DFT results

Fe2Co8Ni (C2/m) | r²SCAN | ⟨q_Bader⟩(Fe) 0.20 e | ⟨q_Bader⟩(Co) -0.03 e | ⟨q_Bader⟩(Ni) -0.18 e
LaGe3 (R-3m) | r²SCAN | ⟨q_Bader⟩(La) 1.46 e | ⟨q_Bader⟩(Ge) -0.49 e
LaPtCu4 (P-6m2) | r²SCAN | ⟨q_Bader⟩(La) 1.55 e | ⟨q_Bader⟩(Pt) -1.07 e | ⟨q_Bader⟩(Cu) -0.12 e
Pd3V2S8 (P-3m1) | r2SCAN+rVV10 | ⟨q_Bader⟩(Pd) 0.37 e | ⟨q_Bader⟩(V) 1.55 e | ⟨q_Bader⟩(S) -0.53 e
TaNb2Se2S4 (P3m1) | r2SCAN+rVV10 | ⟨q_Bader⟩(Ta) 1.62 e | ⟨q_Bader⟩(Nb) 1.75 e | ⟨q_Bader⟩(Se) -0.79 e | ⟨q_Bader⟩(S) -0.88 e
RbNa2PdO2 (Pnnm) | r²SCAN | ⟨q_Bader⟩(Rb) 0.77 e | ⟨q_Bader⟩(Na) 0.85 e | ⟨q_Bader⟩(Pd) 0.02 e | ⟨q_Bader⟩(O) -1.25 e
Y2Rh4Ge3Sb (P-4m2) | r²SCAN | ⟨q_Bader⟩(Y) 1.80 e | ⟨q_Bader⟩(Rh) -0.94 e | ⟨q_Bader⟩(Ge) -0.01 e | ⟨q_Bader⟩(Sb) 0.20 e
TiFe2Ni (P4/mmm) | r²SCAN | ⟨q_Bader⟩(Ti) 1.33 e | ⟨q_Bader⟩(Fe) -0.25 e | ⟨q_Bader⟩(Ni) -0.83 e
K2BiHCl6 (P1) | r2SCAN+rVV10 | ⟨q_Bader⟩(K) 0.87 e | ⟨q_Bader⟩(Bi) 1.73 e | ⟨q_Bader⟩(H) 0.43 e | ⟨q_Bader⟩(Cl) -0.65 e
Lu3Ru2Ge3 (Cmcm) | r²SCAN | ⟨q_Bader⟩(Lu) 1.60 e | ⟨q_Bader⟩(Ru) -1.07 e | ⟨q_Bader⟩(Ge) -0.88 e
Li2PdAuCd4 (P4/mmm) | r²SCAN | ⟨q_Bader⟩(Li) 0.86 e | ⟨q_Bader⟩(Pd) -0.80 e | ⟨q_Bader⟩(Au) -1.02 e | ⟨q_Bader⟩(Cd) 0.02 e
C7H7MgNO6 (C2/c) | r2SCAN+rVV10 | ⟨q_Bader⟩(N) -1.37 e | ⟨q_Bader⟩(H) 0.42 e | ⟨q_Bader⟩(Mg) 1.77 e | ⟨q_Bader⟩(C) 0.64 e | ⟨q_Bader⟩(O) -1.31 e